First-principles data

- polar orthorhombic HfO2 (Pca21, no. 29), defect pair of a Sr dopant on a Hf site and a Sr dopant on a Hf site, charge 0, spin 1, about C1 symmetry, nucleus: Sr with 8 O at 2.32 to 3.02 Å, part of the defect, 2.32 Å from the atom with the most spin: PBEsol on HSE06 geometries (remark: the electron may be partly the host's own) ⁸⁷Sr quadrupolar coupling constant C_Q 48.6 MHz, Voronoi atomic spin population ρ 0.029 electrons